- Ge3SSeTe (space group P3m1, no. 156), neutral point defect Va(Se), 24-atom supercell, referenced to the pure elements: LAK (remark: doubtful: it includes the strain energy of another functional's geometry) defect formation energy 1.21 eV
- HfTiB4 (space group P6/mmm), neutral B vacancy, 24-atom cell, from the pure elements: DFT-PBEsol defect formation energy 3.74 eV
- ditantalum nitride (space group P-31m, no. 162), neutral point defect Ta(i), N-rich limit, 27-atom supercell: rSCAN (remark: doubtful: it includes the strain energy of another functional's geometry) defect formation energy 11.13 eV
- TiCuAl (space group P3m1, no. 156), neutral point defect Cu(Ti), 27-atom supercell, referenced to the pure elements: DFT (LDA) (remark: doubtful: it includes the strain energy of another functional's geometry) defect formation energy 0.41 eV
- alpha-Ga2O3 (space group R-3c), neutral Ga vacancy, 40-atom cell, Ga-rich: DFT-PBEsol defect formation energy 9.35 eV
- ordered Sc0.5In0.5N (space group R-3m, no. 166), neutral point defect Va(N), +2% biaxial strain in the (0001) plane (cubic {111}), 28-atom supercell, referenced to the pure elements: DFT-PBEsol (remark: doubtful: it includes the strain energy of another functional's geometry) defect formation energy 2.70 eV
- CdZnSnO4 (space group Imma, no. 74), neutral point defect Va(O) (next to 2 Cd, 1 Sn and 1 Zn), 28-atom supercell, referenced to the pure elements: DFT-PBEsol defect formation energy 3.21 eV
- CdZnSeTe (space group Cm, no. 8), neutral point defect Va(Zn), biaxially strained by +2.25% in the (11-20) plane (ordered-cell indices), supercell of 32 atoms, chemical potentials of the pure elements: PBEsol+D3(BJ) defect formation energy 2.10 eV
- Na2GaAlO4 (space group Pc, no. 7), neutral point defect Al(Ga), 32-atom supercell, referenced to the pure elements: DFT (LDA) (remark: doubtful: it includes the strain energy of another functional's geometry) defect formation energy -2.92 eV
- SnBiSbSe4 (space group R3m, no. 160), neutral point defect Se(Bi), 28-atom supercell, referenced to the pure elements: SCAN (remark: doubtful: it includes the strain energy of another functional's geometry) defect formation energy 1.43 eV
- GaAlO3 (space group R3m, no. 160), neutral point defect Va(Al) (6-fold site), 40-atom supercell, referenced to the pure elements: PET-OMat-S (machine-learned potential) defect formation energy 10.53 eV
- TaMoCo4 (space group F-43m, no. 216), neutral point defect Co(Mo), 24-atom supercell, referenced to the pure elements: PET-OMat-S (machine-learned potential) defect formation energy 0.36 eV